Calculated properties

rock-salt SrO (space group Fm-3m), (110) surface, 5.4 Å film
functional: HSE06 hybrid DFT
calculated smallest valence-to-conduction band gap at the same k-point: 2.060 eV
measured: bulk SrO (NaCl structure, Fm-3m): smallest direct gap = 5.79 eV (2 K, at X)